DFT results

| Compound | Symmetry | Case | Theory | Remark | Result | lab value |
|---|---|---|---|---|---|---|
| Chevrel-phase BiMo6Se8 | - | neutral Se vacancy (3-fold site), 30-atom supercell, elemental reference states | HSE | doubtful: it includes the strain energy of another functional's geometry | ΔEf 2.74 eV | - |
| Hf5CuPb3 | P63/mcm | Sb substituting for Pb, 1 in 12 | GGA-PBEsol | - | energy of substitution -1.21 eV | - |
| tetragonal Ag2CuInSe4Ti | P-42m | - | M06-SX | - | CBM effective mass 0.68 m0 | - |
| monoclinic At4Ba4Pb | C2/m | - | r²SCAN | - | CBM effective mass 0.44 m0 | - |
| monoclinic Ca6SeTe5 | C2/m | - | GGA-PBEsol | - | B0 42 GPa | - |
| tetragonal Ba3O6Ti2 | I4/mmm | - | GGA-PBEsol | - | volume per atom 15.3 Å³ per atom | - |
| Cu8Sb | - | (110)-oriented film, ~11 Å thick, outermost Cu replaced by Ag | GGA-PBEsol | - | E_vac − EF 4.78 eV | - |
| triclinic Pb2SeSnTe2 | P1 | - | GGA-PBEsol | - | lattice parameter along the a axis 4.441 angstrom; cell length b 7.678 angstrom; length of lattice vector c 11.75 angstrom | - |
| cubic HgTl (1 1 0) | Pm-3m | 13.3 Å thick layer | r²SCAN | doubtful | E_vac − EF 3.61 eV | - |
| rock-salt VN | Fm-3m | - | HSEsol | - | calculated bandgap energy 0.00 eV | band gap 0 eV (NaCl type, a metal, no gap) |
| tetragonal Sc6Se8Zr | I4/mmm | neutral Se vacancy (6-fold site), 30-atom supercell, elemental reference states | optPBE-vdW | doubtful | ΔEf 3.75 eV | - |
| tetragonal HfMn2Ru2Ti2Zr | P-4m2 | - | r²SCAN | doubtful | net magnetization 0.17 μB/atom | - |
| tetragonal In5PdZr | P4/mmm | Ni on the Pd site, Ni doping level: 25% | TM | - | N(E) within ~0.4 eV of EF 0.487 states/eV per atom | - |
| tetragonal Ca2MgPt4Si3 | P-4m2 | - | SG4 | - | N(E) within ~0.4 eV of EF 0.515 states/eV per atom | - |
| tetragonal MgSe3Zn2 | I-4m2 | - | DFT-LDA | - | average electronic part of the relative permittivity 6.558; orientationally averaged refractive index in the long-wavelength limit 2.561 | - |
| tetragonal Ag3Au12Zn | P4/mmm | neutral Au vacancy (site 1 of 5), 32-atom supercell, elemental reference states | DFT-LDA | doubtful: it includes the strain energy of another functional's geometry | ΔEf 1.54 eV | - |
| hexagonal AsC2PTi4 | P-6m2 | neutral Ti vacancy (site 2 of 2), 32-atom supercell, elemental reference states | GGA-PBEsol | - | ΔEf 4.90 eV | - |
| hexagonal MgSnYb (10-10) | P-62m | 13.0 Å thick layer | GGA-PBEsol | - | E_vac − EF 3.20 eV | - |
| tetragonal Pt6SnTi | P4/mmm | neutral Pt-on-Sn antisite defect, 32-atom supercell, elemental reference states | GGA-PBEsol | - | ΔEf 1.49 eV | - |
| A15 PtV3 | Pm-3n | Pb on the vanadium site, substitution level 1/24 | r2SCAN+SOC | - | energy of substitution 2.28 eV | - |
| FrNa2SbS4 | I-42m | (100) surface, 7.3 Å film | HISS | - | E_vac − E_VBM 6.80 eV | - |
| rhombohedral NbS6Sn2 | R-3 | two-dimensional structure, 2 monolayers | rMGGAC | - | N(E) within ~0.2 eV of EF 0.228 states/eV per atom | - |
| tetragonal Fe3Hf4Mn (1 1 0) | P4/mmm | 4.4 Å thick layer | PBEsol+DMFT | - | largest persistent d-electron local moment in the paramagnet 2.077 μ_B; largest equal-time local magnetic moment of any d shell 2.707 μ_B | - |
| Co6Ge2Si | P-62m | - | r2SCAN+rVV10 | - | calculated bandgap energy 0.00 eV | - |